DFT results

formula & system & theory & remark & adsorption energy (negative if bound) [eV] \\
\hline
CHF$_{3}$/m-HfO$_{2}$(001) (clean surface) & molecular adsorbate, areal density 0.95 nm⁻² & ωB97M-V//r2SCAN+rVV10 & not checked against measurements; the surface is metastable, as it has a lower form; a bond of the surface opens & -0.72 \\
O$_{3}$ over fluorinated c-Y$_{2}$O$_{3}$(111) (bixbyite, 9.3 F per nm²) & molecular adsorbate, areal density 0.52 nm⁻² & r2SCAN+rVV10 & not checked against measurements; the gap nearly closes, so it's sensitive to the cell and method; one of several forms of this termination & -0.90 \\